Task: estimate the r2SCAN result for the neutral V_{Ga} defect (site 1 of 3) in triclinic Y4PtGa3 (#1) (supercell of 32 atoms).
Answer: largest host-atom relaxation distance 0.116 Å